Computed values

cubic Ge in #227, tensile loading in the [111] direction, uniaxial stress state
functional: r²SCAN
interatomic distance for the most elongated Ge–Ge neighbor pair under 0% tensile strain: 2.460 angstrom
interatomic distance for the most elongated Ge–Ge neighbor pair under 1% tensile strain: 2.476 angstrom
interatomic distance for the most elongated Ge–Ge neighbor pair under 2.5% tensile strain: 2.501 angstrom
interatomic distance for the most elongated Ge–Ge neighbor pair under 5% tensile strain: 2.546 angstrom
interatomic distance for the most elongated Ge–Ge neighbor pair under 7.5% tensile strain: 2.594 angstrom
interatomic distance for the most elongated Ge–Ge neighbor pair under 10% tensile strain: 2.647 angstrom